{"formula": "SrSn₃O₄(112̄0) surface", "sg": "P6̄2c, #190", "xc": "DFT (r2SCAN)", "E_surf [J m⁻²]": 0.47}